DFT results

| compound | symmetry | system | method | remark | result |
|---|---|---|---|---|---|
| hafnon (HfSiO4) | - | Ru_Hf | G₀W₀@r2SCAN + r2SCAN relaxation energies | less sure for a partly filled d or f shell; an unsure finite-size correction; the host's gap may be too narrow; not converged with the cell's size; not checked against measurements | trap level Et − Ev (2-/4-) 6.65 eV |
| 4H-SiC | P63mc | Mn on Si's site, in its lowest form at each charge | r2SCAN | its two charges lie on unlike sites or axes; not checked against measurements | trap level Et − Ev (0/-) 1.56 eV; shift per unit pressure of the (0/-1) defect level measured from the valence band edge, ET − EV 12 meV/GPa; pressure coefficient of EC − ε(0/-1) -10 meV/GPa |
| Cr substituting for W in free-standing monolayer 2H-WSe2 | - | - | r2SCAN+rVV10 | such values missed their lab check | trap level Et − Ev (0/-) 1.42 eV; trap depth Ec − Et (0/-) 0.28 eV; (0/-1) transition level referenced to vacuum -3.93 eV; trap level Et − Ev (-/2-) 2.36 eV; trap depth Ec − Et (-/2-) -0.66 eV; (-1/-2) transition level referenced to vacuum -2.99 eV |
| C on Se's site in free-standing monolayer GeSe (puckered) | - | - | r2SCAN+rVV10 | such values missed their lab check | trap level Et − Ev (0/-) 0.91 eV; trap depth Ec − Et (0/-) 0.70 eV; (0/-1) transition level referenced to vacuum -4.08 eV; trap level Et − Ev (-/2-) 1.71 eV; trap depth Ec − Et (-/2-) -0.10 eV; (-1/-2) transition level referenced to vacuum -3.28 eV |
| β-Si3N4 | - | Ta_Si | DD-RSH-CAM | spin-orbit coupling matters here, and is left out; less sure for a partly filled d or f shell; this method missed its lab check | trap level Et − Ev (+/0) 3.66 eV; trap depth Ec − Et (+/0) 3.22 eV; trap level Et − Ev (0/-) 5.01 eV; trap depth Ec − Et (0/-) 1.87 eV; trap level Et − Ev (-/2-) 5.81 eV; trap depth Ec − Et (-/2-) 1.07 eV |
| CaF2 | Fm-3m | Sn_Ca | G₀W₀@r2SCAN + r2SCAN relaxation energies | the host's gap may be too narrow; not converged with the cell's size; not checked against measurements | trap level Et − Ev (2+/0) 5.39 eV; trap level Et − Ev (0/2-) 9.83 eV |
| Sb substituting for Sn in free-standing monolayer 1T-SnSe2 | - | - | r2SCAN+rVV10+SOC | such values missed their lab check | trap level Et − Ev (+/0) 0.37 eV; trap depth Ec − Et (+/0) 0.71 eV; (+1/0) transition level referenced to vacuum -5.93 eV; trap level Et − Ev (0/-) 0.94 eV; trap depth Ec − Et (0/-) 0.13 eV; (0/-1) transition level referenced to vacuum -5.35 eV |
| hexagonal GaN | - | H_i–As_N pair, spin-polarized, total moment 1 μB at charge state 0 and 0 μB at charge state -1, not the lowest-energy structure but a metastable one at charge state 0 | HSE06 | one charge is never the lowest (negative U) | trap level Et − Ev (0/-) 1.71 eV; trap depth Ec − Et (0/-) 1.51 eV |
| ferroelectric orthorhombic HfO2 | - | Ni_i | r2SCAN with HSE06 band edges | a lower state may be missing; less sure for a partly filled d or f shell; the host's gap may be too narrow | trap level Et − Ev (3+/2+) 1.08 eV; trap depth Ec − Et (3+/2+) 5.00 eV; trap level Et − Ev (2+/+) 2.61 eV; trap depth Ec − Et (2+/+) 3.47 eV; trap level Et − Ev (+/0) 3.93 eV; trap depth Ec − Et (+/0) 2.15 eV |
| Nb on Mo's site beside an adatom of H in free-standing monolayer 2H-MoSe2 | - | - | r2SCAN+rVV10+SOC | the same atoms are lower as another defect; such values missed their lab check | trap level Et − Ev (0/-) 1.60 eV; trap depth Ec − Et (0/-) -0.14 eV; (0/-1) transition level referenced to vacuum -3.88 eV |
| anatase TiO2 | I4_1/amd | Ag_i | r2SCAN with HSE06 band edges | a lower state may be missing; less sure for a partly filled d or f shell; the host's gap is unsure | trap level Et − Ev (3+/2+) 1.68 eV; trap depth Ec − Et (3+/2+) 1.95 eV; trap level Et − Ev (2+/+) 1.95 eV; trap depth Ec − Et (2+/+) 1.68 eV |
| Si2N2O | Cmc21 | Sn on Si's site, net spin 0 μB at charge 0 and 1 μB at charge -1 | HSE06 | one charge is never the lowest (negative U) | trap level Et − Ev (0/-) 5.11 eV; trap depth Ec − Et (0/-) 1.49 eV |
| C | Fd-3m | O_C–N_C pair, ground-state structure at each charge state q | r2SCAN | - | trap level Et − Ev (0/-) 3.77 eV; shift per unit pressure of the (0/-1) defect level measured from the valence band edge, ET − EV 4 meV/GPa; pressure coefficient of EC − ε(0/-1) 1 meV/GPa |
| free-standing 1T-HfSe2 ML with O2 in place of one Se atom | - | - | rev-vdW-DF2 | a shallow level, mostly set by the cell's size; depends on the cell's size; one charge is never the lowest in HSE06 (negative U); such values missed their lab check | trap level Et − Ev (-/2-) 0.48 eV; trap depth Ec − Et (-/2-) 0.09 eV; (-1/-2) transition level referenced to vacuum -5.21 eV |
| MoSi2N4 (monolayer, freestanding) with O in place of one inner N atom | - | - | dielectric-dependent range-separated hybrid r2SCAN | depends on the cell's size; such values missed their lab check | trap level Et − Ev (0/-) 2.92 eV; trap depth Ec − Et (0/-) -0.08 eV; (0/-1) transition level referenced to vacuum -3.10 eV |
| interstitial In in amorphous SiO2 | - | averaged over cells with only the lowest-energy site of each counted | DD-PBE0 on r2SCAN geometries | not checked against measurements; a learned potential made the glass | trap level Et − Ev (3+/+) 2.78 eV; trap level Et − Ev (+/0) 7.65 eV |
| molybdenite (MoS2) | P6_3/mmc | Pt_Mo | r2SCAN+rVV10 with HSE06 band edges | spin-orbit coupling matters here, and is left out; less sure for a partly filled d or f shell | trap level Et − Ev (+/0) 0.17 eV; trap depth Ec − Et (+/0) 1.31 eV; trap level Et − Ev (0/-) 0.74 eV; trap depth Ec − Et (0/-) 0.74 eV |
| 2% biaxially compressed free-standing ML 2H-WS2 containing one Cl_S defect | - | - | rev-vdW-DF2 | such values missed their lab check | trap level Et − Ev (+/0) 1.19 eV; trap depth Ec − Et (+/0) 0.69 eV; (+1/0) transition level referenced to vacuum -4.66 eV; trap level Et − Ev (0/-) 1.79 eV; trap depth Ec − Et (0/-) 0.09 eV; (0/-1) transition level referenced to vacuum -4.06 eV |
| nitrogen incorporated in place of oxygen in an amorphous Ga-Zn-O network (Ga-to-Zn ratio of 1 to 5) | - | on a host O site, original nearest neighbours Ga (1.80 Å), Ga (1.82 Å) and Zn (1.96 Å) | r2SCAN | a learned potential made the glass; not checked against measurements, and a related check on crystals missed; one site in one model; includes a lasting rearrangement of the glass | trap level Et − Ev (+/-) 0.46 eV |
| β-Ga2O3 | C2/m | Na_Ga, at the 4i position with 6 O nearest neighbours at 1.99 Å on average | HSE06 | the host's gap may be too narrow | trap level Et − Ev (3+/+) 0.35 eV; trap depth Ec − Et (3+/+) 3.88 eV; trap level Et − Ev (+/-) 0.75 eV; trap depth Ec − Et (+/-) 3.47 eV; trap level Et − Ev (-/2-) 1.45 eV; trap depth Ec − Et (-/2-) 2.78 eV |
| α-Al2O3 | R-3c | v_O, net magnetization 1 μB (q = -1), 0 μB (q = -2) | r2SCAN | one charge is never the lowest (negative U); one charge would lose its carrier to a band; this method missed its lab check | trap level Et − Ev (-/2-) 7.17 eV; trap depth Ec − Et (-/2-) -0.02 eV |
| alpha-SnO | P4/nmm | Au_Sn | HSE06 + a hydrogenic model with r2SCAN's band mass | an unsure finite-size correction; spin-orbit coupling matters here, and is left out; may be too deep; less sure for a partly filled d or f shell; this method missed its lab check | trap level Et − Ev (0/-) 0.11 eV; trap depth Ec − Et (0/-) 0.23 eV |
| interstitial N inside the layer in free-standing monolayer 2H-MoTe2 | - | - | dielectric-dependent range-separated hybrid r2SCAN | the defect holds the carrier little better than the perfect sheet does; a charge is only barely stable; such values missed their lab check | trap level Et − Ev (-/2-) 2.12 eV; trap depth Ec − Et (-/2-) -0.22 eV; (-1/-2) transition level referenced to vacuum -3.28 eV |
| YAl3N4 | Cm | interstitial B, an ordered alloy | G₀W₀@r2SCAN + r2SCAN relaxation energies | a lower state may be missing; a charge may not be stable; the host's gap may be too narrow; not converged with the cell's size; not checked against measurements | trap level Et − Ev (+/0) 3.26 eV; trap level Et − Ev (0/-) 3.29 eV |